Computed values

With LDA, we obtain for boron nitride (BN) (F-43m, #216) (-1.5% uniaxial strain along [111]) an energy difference ΔE with respect to the unstrained lattice of 4.629 meV/atom and a stress along the uniaxial loading direction (positive for tension) of -16.09 GPa.